Simulation summary

## Mo$_{4}$S$_{2}$SeTe$_{5}$ (Pm, monoclinic), neutral vacant Te site (site 5 of 5), 24-atom cell, chemical potentials of the pure elements
PET-OMat-S (machine-learned potential) results
remark: doubtful: it includes the strain energy of another functional's geometry
E$_{form}$: 2.47 eV